hexagonal Co$_5$Ge$_3$ (P$\bar{6}$2m) (spin polarisation off) was studied in DFT (r2SCAN), where its formation energy equals 0.1 eV per atom. rhombohedral Hf$_6$C$_3$N$_4$ (R3) was studied in DFT (r2SCAN), where its formation energy equals -1.4 eV per atom. Within DFT (r2SCAN), rhombohedral MgSi$_8$C$_8$ (R$\bar{3}$m) is found to have a formation energy of -0.3 eV per atom. orthorhombic RaTl$_4$Se$_7$ (Pmn2$_1$) was studied in r²SCAN+rVV10, where its formation energy equals -0.6 eV per atom. tetragonal AlIr$_4$Sc$_3$ (P4/mmm) was studied in DFT (PBEsol), where its formation energy equals -1.0 eV per atom. FePd2Be15 (P3m1) was studied in DFT (PBEsol), where its formation energy equals -0.3 eV per atom. rhombohedral Re$_3$TaHf$_2$ (R$\bar{3}$m) was studied in DFT (r2SCAN), where its formation energy equals -0.4 eV per atom. tetragonal CuTaSi (P4/nmm) was studied in DFT (r2SCAN), where its formation energy equals -0.4 eV per atom. trigonal Al$_3$Mn$_3$Si$_2$N$_8$ (P3m1) was studied in DFT (r2SCAN), where its formation energy equals -1.1 eV per atom. Li7MgCu4Ge3Si (P-43m) was studied in r²SCAN+rVV10, where its formation energy equals -0.3 eV per atom. orthorhombic GaNaRb$_4$P$_2$ (Ibam) was studied in DFT (PBEsol), where its formation energy equals -0.3 eV per atom. Within DFT (r2SCAN), monoclinic Ni$_6$La$_6$P$_{16}$S (Cm) is found to have a formation energy of -1.0 eV per atom. Within r²SCAN+rVV10, rhombohedral IrRhSe$_3$ (R32) is found to have a formation energy of -0.4 eV per atom. Within r²SCAN+rVV10, LaBe2N2 (I4/mcm) is found to have a formation energy of -1.3 eV per atom. Within r²SCAN+rVV10, rhombohedral ThNd$_9$ (R$\bar{3}$m) is found to have a formation energy of 0.0 eV per atom. Within DFT (r2SCAN), rhombohedral InAu$_3$O$_6$ (R$\bar{3}$) is found to have a formation energy of -0.5 eV per atom. Within r²SCAN+rVV10, hexagonal Nb$_4$As$_3$Se (P$\bar{6}$m2) is found to have a formation energy of -0.8 eV per atom. Within r²SCAN+rVV10, monoclinic Bi$_4$Te (Cm) is found to have a formation energy of -0.1 eV per atom. Within HSEsol, Ba3Sr2In2Se6 (R-3m) is found to have a formation energy of -1.8 eV per atom. monoclinic Ga$_8$Ge$_2$O$_{15}$ (C2/m) was studied in DFT (r2SCAN), where its formation energy equals -1.9 eV per atom. Within hybrid DFT (HSE06), LaMgSiN3 (Cc) is found to have a formation energy of -1.2 eV per atom. Within DFT (r2SCAN), Li2BaNd2Sc2Te6 (R-3m) is found to have a formation energy of -1.5 eV per atom. Within r²SCAN+rVV10, rhombohedral SnCd$_3$Hg$_3$TlSb$_3$Se$_{12}$ (R3) is found to have a formation energy of -0.4 eV per atom. Within DFT (r2SCAN), tetragonal CaRb$_4$P (P4/nmm) is found to have a formation energy of -0.4 eV per atom.